Simulation summary

Compound, System, Theory, Remark, Result
"H-terminated Ge(100)-(2×1), one H per surface dimer atom", "reaction Ge-H* + GeH4 → Ge-GeH3* + H2, lateral cell area: 1.28 nm²", ωB97M-V//r2SCAN+rVV10, r2SCAN+rVV10 missed its lab check on barriers; other bonds change too, activation energy Ea referenced to the adsorbed state 2.31 eV; transition-state energy referenced to the reactants at infinite separation 2.03 eV
α-PbO2-type TiO2 supercell of 8 formula units with 1 Ti replaced by Al and another 1 by V, "minimum-energy configuration among those examined, symmetry C2, at zero applied stress", HSE06 on r2SCAN+rVV10 geometries, not checked against measurements; the α-PbO2-type cell's phonons weren't tested, computed band gap Eg 3.46 eV
dissociation step *Al(CH2CHCH2)(C2H5) → *Al(CH2CHCH2) + *C2H5 on the (110) facet of RhAl terminated by both Al and Rh, -, RPBE//rev-vdW-DF2, a bond is so stretched that an adsorbate may be little more than its pieces; the path may not begin at the reactant's pose, "intrinsic activation energy of the surface step, from the adsorbed reactant 0.90 eV"
Ta54Al36C10 (amorphous), "melt-quench model, fixed atomic positions", PBEsol + Kubo-Greenwood, the same calculation in r2SCAN missed its lab check on glasses; a learned potential made the glass, ρ0 184 μΩ-cm
gas-phase ion-pair dissociation e⁻ + TiBr2 → TiBr⁺ + Br⁻ + e⁻, -, CCSD(T)//ωB97X-D3(BJ), not checked against measurements, thermochemical reaction threshold ΔE(0 K) 8.22 eV
polar orthorhombic (Pca21) Hf0.5Zr0.5O2 with Cr on 12.5% of the cation sites and compensating vacancies on 3.12% of the O sites, "stress-free, one quasi-random Hf14Zr14Cr4O62 cell, single domain, axis 1 the long one and 3 along the polarization as counted from fluorite", DFT-HSE06, not checked against measurements, elastic modulus C44 84 GPa; elastic modulus C55 53 GPa; elastic modulus C66 107 GPa
Nb segregated at the Σ7 (21-30)[0001] symmetric tilt grain boundary in hcp Ru, Γ = 1/0.61 atoms/nm², DFT-PBEsol, only its sign in r2SCAN was checked against measurements; the host has moments that may be an artifact, "ΔW_sep per solute atom (Rice-Wang), solute at the most stable site of either fracture surface, negative for embrittlement 0.24 eV"
bare (100) facet of NiO, "etch step ClF3(g) → ClF2 (on 2 Ni) + F (on 1 Ni) (ClF3 breaking its Cl-F bond), lateral cell area of 1.38 nm²", r2SCAN+rVV10, not checked against measurements; no Hubbard U, reaction energy ΔEr from the isolated reactants to the product -3.61 eV